Calculated properties

r2SCAN+rVV10 gives Sn₂GaBr₅ (P2₁/c) a heat of formation of -0.74 eV/atom.

r2SCAN+rVV10 predicts that MnSr₂LiH₆ (R3̄m) has a heat of formation of -0.52 eV/atom.

HSE06 predicts that AuNa₂Sb (Cmcm) has a heat of formation of -0.51 eV/atom.

r2SCAN+rVV10 predicts that Li₂SO₄ (P6₃/m) has a heat of formation of -2.04 eV/atom. As measured, Li2SO4 (β, P21/c) has a formation enthalpy of -343.33 kcal/mol.

PBE gives Bi₂Au₂Ba (Cmmm) a heat of formation of -0.41 eV/atom.

r2SCAN predicts that Mg6SbAsN2 (Fm-3m) has a heat of formation of -0.81 eV/atom.

r2SCAN+rVV10 predicts that Al₂ZnGeN₄ (Pmn2₁) has a heat of formation of -1.04 eV/atom.

r2SCAN predicts that Pb₄PdRh (I422) has a heat of formation of -0.15 eV/atom.

r2SCAN gives CrMoLaB₆ (Imm2) a heat of formation of -0.50 eV/atom.

r2SCAN gives AlLi₂F₅ (Immm) a heat of formation of -3.52 eV/atom.

r2SCAN+rVV10 gives Na₃SbO₄ (P2/c) a heat of formation of -1.88 eV/atom. Measurements on Na3SbO4 (phase not stated) find a formation enthalpy of -346.4 kcal/mol.

r2SCAN+rVV10 predicts that GaAu₃Sb₂ (P6̄2m) has a heat of formation of -0.03 eV/atom.